Computed values

Q: What does HISS give for W3Ti (Fm-3m) (on the lattice of W3Mo)?
A: The calculated electronic band gap is 0.00 eV.

Task: estimate the SG4 result for tetragonal Ba2HfS2Se2 (I4/mmm) (ε_biax = -1.2% in the (001) plane).
Answer: volume per atom 27.2 Å³ per atom